| Crystal | Case | Functional | Remark | Energy of the interstitial O above the most stable state of O there [eV] |
|---|---|---|---|---|
| O diffusion along the coincidence interface of Rh(111) with O-terminated α-quartz SiO2(0001) | matched at 13:4 surface cells, rotated by 13.9°, SiO2 strained by -1.5% and -1.5% | r²SCAN | this method missed its lab check; an idealized interface; some host atoms leave their sites in the lowest form | 0.00 |